{"formula": "Cu2CoZr", "sg": "I4/mmm", "xc": "r2SCAN", "formation energy from the elements [eV per atom]": -0.1}
{"formula": "KC2O2N5", "sg": "P-1", "xc": "r2SCAN", "density-of-states mass of conduction electrons [m_0]": 11, "N_c at 300 K [cm⁻³]": 9.2e+20, "energy separation between the two lowest conduction bands [eV]": 0.01, "m_h [m_0]": 27, "hole density-of-states effective mass [m_0]": 15, "effective density of states for holes at T = 300 K [cm⁻³]": 1.5e+21}